Simulation summary

bixbyite-type Ti2O3 by r²SCAN+U -> net magnetic moment μ 0.40 μB per atom